Task: estimate the r2SCAN+D4 result for tetragonal Li₂AlBSe₄ (space group I-4).
Answer: energy of formation -0.9 eV per atom